First-principles data

## rhombohedral YOF (R-3m), copper interstitial defect (Cu_i)
DD-RSH-CAM results
remark: a lower state may be missing; less sure for a partly filled d or f shell; the carriers may be the host's own; a charge may not be stable; the host's gap may be too wide; this method missed its lab check
transition level above valence band (+3/+2): 1.07 eV
transition level below conduction band (+3/+2): 7.45 eV

## wurtzite GaN (P63mc), interstitial Mo
DD-RSH-CAM results
remark: a lower state may be missing; less sure for a partly filled d or f shell; this method missed its lab check
transition level above valence band (+4/+3): 0.81 eV
transition level below conduction band (+4/+3): 2.83 eV
transition level above valence band (+3/+2): 2.00 eV
transition level below conduction band (+3/+2): 1.63 eV
transition level above valence band (+2/+1): 2.88 eV
transition level below conduction band (+2/+1): 0.76 eV